* ScNiAl (space group Cmcm): r2SCAN meta-GGA E_form -0.6 eV atom⁻¹
* Ca3 O9 Sc4 (space group C2/m): DFT (PBEsol) atomic volume 12 Å³/atom
* B2 Mn2 Pt1 (space group Cmmm), spin-paired calculation: r2SCAN meta-GGA E_form -0.1 eV atom⁻¹
* Al4 Mg3 O9 (space group P-1): HSE06 hybrid DFT atomic volume 9 Å³/atom
* KLiO (space group Cmce): r2SCAN+rVV10 shear modulus μ 21 GPa, elastic modulus 54 GPa
* LuNiSi (space group P63/mmc): r2SCAN meta-GGA theoretical density 8.80 g/cc, cohesion energy 5.35 eV atom⁻¹, DOS at the Fermi level 0.619 per eV per atom
* Al1 Au2 Ir2 Ti2 (space group I4/mmm): r2SCAN meta-GGA theoretical density 13.85 g/cc, ΔE vs. competing phases 55 meV/atom, cohesion energy 5.64 eV atom⁻¹, DOS at the Fermi level 0.44 per eV per atom
* ScZrC (space group R-3m): r2SCAN meta-GGA atomic volume 17 Å³/atom
* Ba1 Cu2 Si1 (space group P63/mmc): r2SCAN meta-GGA net magnetization 0.0 Bohr magnetons per atom
* C3 Hf2 Nb1 (space group P63/mmc): r2SCAN meta-GGA atomic volume 12 Å³/atom
* Ag1 Al1 Hg2 O4 (space group P-421c): r2SCAN+rVV10 calculated energy gap 1.9 eV
* Fe1 Li1 O4 Si1 (space group Pnma): HSE06 hybrid DFT E_form -2.4 eV atom⁻¹